Calculated properties

ωB97M-V/SMD//B3LYP-D4 predicts that the aqueous cleavage of the Si-H bond of SiH(OH)2-H by water (3 further explicit waters, in pure water, associative path) (remark: this method missed its lab check) has a Gibbs energy barrier at 25 °C (largest rise from the reactants or any minimum reached first) of 103.5 kJ/mol and a log10 of the Eyring rate per bond in s⁻¹ (25 °C, in pure water) of -5.3. r²SCAN-D4/SMD//B3LYP-D4 gives wet-chemical scission of the zirconium silicate model compound Zr(OH)$_{3}$–OSi(OH)$_{3}$ at its Zr–O linkage by HF combined with H$_{3}$O⁺ in aqueous medium (via initial addition of the incoming ligand to the metal, 1 M etchant as a preformed complex, 3 added explicit waters) (remark: this method missed its lab check; the metal has fewer neighbors than in many solids, so may react far more easily than its film; the metal may hold too few waters; ωB97M-V's barriers on metals are below measured ones; forms with a further bridge, which can be much lower, were left out) a Gibbs energy barrier at 25 °C (largest rise from the reactants or any minimum reached first) of 52.5 kJ/mol and a log10 of the Eyring rate per bond in s⁻¹ (25 °C, 1 mol/L of preassociated etchant) of 3.6. ωB97M-V/SMD//B3LYP-D4 gives the aqueous oxidation of the Si-Ge bond of Si(OH)-Ge at a corner of a ten-atom cage cut from silicon and capped with H, as on a (111) face, with Si elsewhere (a cluster model of SiGe) by HO2⁻ (microsolvated by 3 additional H2O, c(etchant) = 1 mol/L, oxidation in multiple steps) (remark: this method missed its lab check; ωB97M-V's barriers for Ge and SiGe are far above those from measured etch rates) a Gibbs energy barrier at 25 °C (largest rise from the reactants or any minimum reached first) of 40.3 kJ/mol, a log10 of the Eyring rate per bond in s⁻¹ (25 °C, 1 mol/L of etchant) of 5.7 and a log10 of the second-order Eyring rate constant per bond in L mol⁻¹ s⁻¹ (25 °C, dilute limit) of 9.0. ωB97M-V/C-PCM//B3LYP-D4 gives the aqueous oxidation of the Si-Si bond of Si(OH)3-Si(SiH3)3 (a cluster model of silicon) by H2O2 (3 further explicit waters, etchant at 1 mol/L, multistep oxidation) (remark: this method missed its lab check) a Gibbs energy barrier at 25 °C (largest rise from the reactants or any minimum reached first) of 100.1 kJ/mol and a log10 of the Eyring rate per bond in s⁻¹ (25 °C, 1 mol/L of etchant) of -4.7. ωB97M-V/SMD//B3LYP-D4 gives H$_{3}$PO$_{4}$-mediated Sn–O bond scission in the SnO$_{2}$ model cluster Sn(OH)$_{3}$-OSn(OH)$_{3}$ in water (1 further explicit water, 1 mol/L etchant, metal-first pathway (the new group binds the metal first)) (remark: this method missed its lab check; rough, as its top isn't a saddle; the metal has fewer neighbors than in many solids, so may react far more easily than its film; the metal may hold too few waters; ωB97M-V's barriers on metals are below measured ones; forms with a further bridge, which can be much lower, were left out) a Gibbs energy barrier at 25 °C (largest rise from the reactants or any minimum reached first, even off the path) of 48.4 kJ/mol and a log10 of the Eyring rate per bond in s⁻¹ (25 °C, 1 mol/L of etchant) of 4.3. ωB97M-V/C-PCM//B3LYP-D4 predicts that the aqueous cleavage of the Hf-O bond of Hf(OH)F2-OHf(OH)3 (a cluster model of HfO2) by OH⁻ (3 further explicit waters, etchant at 1 mol/L, hydrolysis) (remark: this method missed its lab check; the metal has fewer neighbors than in many solids, so may react far more easily than its film; the metal may hold too few waters; ωB97M-V's barriers on metals are below measured ones; forms with a further bridge, which can be much lower, were left out) has a Gibbs energy barrier at 25 °C (largest rise from the reactants or any minimum reached first) of 75.4 kJ/mol and a log10 of the Eyring rate per bond in s⁻¹ (25 °C, 1 mol/L of etchant) of -0.4. ωB97M-V/SMD//B3LYP-D4 gives the aqueous cleavage of the Si-N bond of SiCl(OH)2-NHSiH3 (a cluster model of nitride with leftover Cl) by HF2⁻ with NH4⁺ (3 further explicit waters, etchant at 1 mol/L, its parts already together, associative path) (remark: this method missed its lab check; ωB97M-V's Si-N barriers are far below those from measured etch rates) a Gibbs energy barrier at 25 °C (largest rise from the reactants or any minimum reached first) of 38.6 kJ/mol and a log10 of the Eyring rate per bond in s⁻¹ (25 °C, 1 mol/L of preassociated etchant) of 6.0. PBE0-D3(BJ)/SMD//B3LYP-D4 predicts that aqueous Si–O hydrolysis (cluster: Si(GeH$_{3}$)$_{3}$-OH, model for: SiGe, reagent: H2O, assisting species: H$_{3}$PO$_{4}$) (3 extra explicit H2O, [etchant] = 1 M, associative pathway) (remark: this method missed its lab check) has a Gibbs energy barrier at 25 °C (largest rise from the reactants or any minimum reached first) of 79.9 kJ/mol and a log10 of the Eyring rate per bond in s⁻¹ (25 °C, 1 mol/L of etchant) of -1.2. LC-ωPBE-D3(BJ)/SMD//B3LYP-D4 predicts that the aqueous oxidation of the Si-Si bond of Si(SiH3)F2-SiH3 (a cluster model of silicon) by HO2⁻ (2 further explicit waters, etchant at 1 mol/L, multistep oxidation) (remark: this method missed its lab check) has a Gibbs energy barrier at 25 °C (largest rise from the reactants or any minimum reached first) of 40.6 kJ/mol and a log10 of the Eyring rate per bond in s⁻¹ (25 °C, 1 mol/L of etchant) of 5.7. ωB97M-V/C-PCM//B3LYP-D4 predicts that H$_{2}$O$_{2}$-mediated W–O bond scission in the WO$_{3}$ model cluster WO$_{2}$(OH)-OWO$_{2}$OH in water without cleavage of the etchant's O–O bond (pathway with the entering group first bound to the metal, at 1 M etchant with 3 more explicit waters) (remark: this method missed its lab check; the metal has fewer neighbors than in many solids, so may react far more easily than its film; the metal may hold too few waters; ωB97M-V's barriers on metals are below measured ones; forms with a further bridge, which can be much lower, were left out) has a Gibbs energy barrier at 25 °C (largest rise from the reactants or any minimum reached first) of 78.9 kJ/mol. PBE0-D3(BJ)/SMD//B3LYP-D4 predicts that H$_{3}$PO$_{4}$ etching of the In-O bond of the In(OH)$_{2}$(H$_{2}$O)-OGa(OH)$_{2}$(H$_{2}$O) cluster (model of an In, Ga, Zn or Sn oxide, e.g. IGZO or ITO) in water (pathway with the entering group first bound to the metal, at 1 M etchant with 3 more explicit waters) (remark: this method missed its lab check; the metal has fewer neighbors than in many solids, so may react far more easily than its film; the metal may hold too few waters; ωB97M-V's barriers on metals are below measured ones; forms with a further bridge, which can be much lower, were left out) has a Gibbs energy barrier at 25 °C (largest rise from the reactants or any minimum reached first) of 44.6 kJ/mol and a log10 of the Eyring rate per bond in s⁻¹ (25 °C, 1 mol/L of etchant) of 5.0. PBE0-D3(BJ)/SMD//B3LYP-D4 gives the aqueous cleavage of the In-O bond of In(OH)$_{2}$(H$_{2}$O)-OSn(OH)$_{3}$ (a cluster model of an oxide of In, Ga, Zn or Sn, such as IGZO or ITO) by HF$_{2}$⁻ (explicit solvation by 3 extra H2O, etchant conc. 1 M, alternate mechanism to the lowest found, via initial addition of the new ligand to the metal) (remark: this method missed its lab check; the metal has fewer neighbors than in many solids, so may react far more easily than its film; the metal may hold too few waters; ωB97M-V's barriers on metals are below measured ones; forms with a further bridge, which can be much lower, were left out) a Gibbs energy barrier at 25 °C (largest rise from the reactants or any minimum reached first) of 52.1 kJ/mol. ωB97M-V/SMD//B3LYP-D4 gives the aqueous cleavage of the Si-Si bond of Si(OH)-Si at a corner of a ten-atom cage cut from silicon and capped with H, as on a (111) face (a cluster model of silicon) by OH⁻ (3 further explicit waters, etchant at 1 mol/L, associative path) (remark: this method missed its lab check) a Gibbs energy barrier at 25 °C (largest rise from the reactants or any minimum reached first) of 57.6 kJ/mol, a log10 of the Eyring rate per bond in s⁻¹ (25 °C, 1 mol/L of etchant) of 2.7 and a log10 of the second-order Eyring rate constant per bond in L mol⁻¹ s⁻¹ (25 °C, dilute limit) of 5.9. PBE0-D3(BJ)/SMD//B3LYP-D4 gives Si-Br bond cleavage in Si(SiH$_{3}$)$_{3}$-Br (cluster model of halogen-etched Si) by aqueous OH⁻ (no added explicit waters, c(etchant) = 1 mol dm⁻³, adduct-free direct pathway) (remark: this method missed its lab check; rough, as its top isn't a saddle; with so few waters the barrier may be far off) a Gibbs energy barrier at 25 °C (largest rise from the reactants or any minimum reached first) of 21.7 kJ/mol and a log10 of the Eyring rate per bond in s⁻¹ (25 °C, 1 mol/L of etchant) of 9.0. PBE0-D3(BJ)/SMD//B3LYP-D4 gives HBr-mediated Cd–Se bond scission in the CdSe model cluster Cd(OH)(H$_{2}$O)$_{2}$-SeH in water (via initial addition of the incoming ligand to the metal, 1 M etchant as a preformed complex, 3 added explicit waters) (remark: this method missed its lab check; the metal has fewer neighbors than in many solids, so may react far more easily than its film; the metal may hold too few waters; ωB97M-V's barriers on metals are below measured ones) a Gibbs energy barrier at 25 °C (largest rise from the reactants or any minimum reached first) of 59.8 kJ/mol and a log10 of the Eyring rate per bond in s⁻¹ (25 °C, 1 mol/L of preassociated etchant) of 2.3. LC-ωPBE-D3(BJ)/SMD//B3LYP-D4 gives the aqueous oxidation of the Si-Ge bond of SiF3-Ge(SiH3)3 (a cluster model of SiGe) by HO2⁻ (3 further explicit waters, etchant at 1 mol/L, an alternative to the lowest path found, multistep oxidation) (remark: this method missed its lab check; ωB97M-V's barriers for Ge and SiGe are far above those from measured etch rates) a Gibbs energy barrier at 25 °C (largest rise from the reactants or any minimum reached first) of 59.3 kJ/mol.